{"formula": "K2Mg(SeO4)2·6H2O", "sg": "P21/c", "xc": "HSE06", "calculated E_g (direct) [eV]": 6.25, "calculated band gap with SOC [eV]": 6.25}
{"formula": "Y3PdCu2 intermetallic", "sg": "Cmmm", "xc": "r2SCAN", "real permittivity ε′ at 633 nm": -3.5, "optical dielectric constant (imaginary part, 633 nm)": 7.3}
{"formula": "CoIrPt", "sg": "I4mm", "xc": "r2SCAN", "net magnetization [μB per atom]": 0.00}
{"formula": "NbRh4Pt4 intermetallic", "sg": "I4/mmm", "xc": "r2SCAN", "Fermi-level DOS projected onto Nb 4d orbitals (per eV per Nb atom)": 0.20, "Fermi-level DOS projected onto Rh 4d orbitals (per eV per Rh atom)": 1.02, "Fermi-level DOS projected onto Pt 5d orbitals (per eV per Pt atom)": 0.56}